Computed values

A (10-11)-oriented surface of TmLu2Fe9 (space group R-3m) was studied in r2SCAN meta-GGA, where its work function equals 3.2 eV. Within r2SCAN meta-GGA, BaAlO(BO3) (space group Cccm) is found to have a density of 3.60 g/cm³, an energy above competing phases of 15 meV/atom and a cohesive energy of 6.41 eV/atom. Within r2SCAN meta-GGA, ordered Zr0.25Ti0.75 (space group P6/mmm) is found to have a shear modulus of 51 GPa and a Young's modulus of 131 GPa. CrVO4-type VPO4 (space group Cmcm) was studied in Boltzmann equation in r²SCAN+U, where its share of the lattice thermal conductivity that is tunnelling between modes at 300 K by the Boltzmann equation in r2SCAN+U equals 1.26 % and its mean width of the phonons, as a share of their frequency, at 300 K by the Boltzmann equation in r2SCAN+U equals 0.88 %. Y3ScS6 (space group R-3) was studied in DD-RSH-CAM with spin-orbit coupling, where its calculated excess of the least direct gap over the band gap by DD-RSH-CAM equals 0.07 eV. Within Boltzmann equation in r²SCAN+rVV10, Ag2ZnSnTe4 (space group I-4) is found to have a share of the lattice thermal conductivity that is tunnelling between modes at 300 K by the Boltzmann equation in r2SCAN of 5.88 %, a ratio of the best direction's lattice thermal conductivity to the worst's at 300 K by the Boltzmann equation in r2SCAN of 1.04, a lattice thermal conductivity in its worst direction at 300 K by the Boltzmann equation in r2SCAN of 1.41 W/(m K), a mean width of the phonons, as a share of their frequency, at 300 K by the Boltzmann equation in r2SCAN of 4.30 % and a mean lattice thermal conductivity at 300 K by the Boltzmann equation in r2SCAN of 1.46 W/(m K). Within r2SCAN meta-GGA, Ti2V (space group I4/mmm) is found to have a shear modulus of 42 GPa and a Young's modulus of 113 GPa. Ba2MnO3 (space group C2/c) was studied in r²SCAN+U, with HSE06's ε∞, where its static dielectric constant equals 18. Within r²SCAN+rVV10, TlIn3S5 (space group C2/m) is found to have a formation energy of -0.8 eV/atom. Ti4AlBN2 (space group P63/mmc) was studied in r2SCAN meta-GGA, where its density equals 4.51 g/cm³, its energy above competing phases equals 123 meV/atom, its cohesive energy equals 6.01 eV/atom and its states at Fermi level equals 0.36 per eV per atom. Within Boltzmann equation in r²SCAN, with Mg's mass set to 65.4, ordered Mg0.5Zn0.5Te0.5Se0.5 (space group R3m) (temperature: 300, mass of: Mg, mass: 65.4) is found to have a share of the lattice thermal conductivity that is tunnelling between modes at 300 K by the Boltzmann equation in r2SCAN, with one element's mass changed of 0.62 %, a share of the heat-carrying phonons' scattering that is by four-phonon collisions at 300 K by the Boltzmann equation in r2SCAN, with one element's mass changed of 14.1 %, a free path beyond which half of the heat is carried at 300 K by the Boltzmann equation in r2SCAN, with one element's mass changed of 82.3 nm, a lattice thermal conductivity along a at 300 K by the Boltzmann equation in r2SCAN, with one element's mass changed of 13.05 W/(m K), a lattice thermal conductivity along b at 300 K by the Boltzmann equation in r2SCAN, with one element's mass changed of 13.05 W/(m K) and a lattice thermal conductivity along c at 300 K by the Boltzmann equation in r2SCAN, with one element's mass changed of 9.63 W/(m K). Within strained cells' levels (r²SCAN, without spin-orbit coupling), Zn2Si2AsP3 (space group C2) is found to have an electrons' deformation potential of 1.9 eV. SrTi(PO4)2 (space group C2/c) was studied in Boltzmann equation in r²SCAN, where its share of the lattice thermal conductivity that is tunnelling between modes at 300 K by the Boltzmann equation in r2SCAN equals 16.09 %, its ratio of the best direction's lattice thermal conductivity to the worst's at 300 K by the Boltzmann equation in r2SCAN equals 1.85, its lattice thermal conductivity in its worst direction at 300 K by the Boltzmann equation in r2SCAN equals 1.85 W/(m K), its mean width of the phonons, as a share of their frequency, at 300 K by the Boltzmann equation in r2SCAN equals 2.49 %, its mean lattice thermal conductivity at 300 K by the Boltzmann equation in r2SCAN equals 2.61 W/(m K) and its mean lattice thermal conductivity in r2SCAN at 300 K in grains of 20 nm equals 1.68 W/(m K). Hg2Mo2O7 (space group P-1) was studied in r2SCAN meta-GGA, where its calculated band gap equals 2.4 eV. CuCdAlTe3 (space group C2221) was studied in r2SCAN meta-GGA, where its bulk modulus equals 50 GPa. Within r2SCAN meta-GGA, NpIn3 (space group Pm-3m) is found to have a net magnetic moment of 0.0 μB/atom.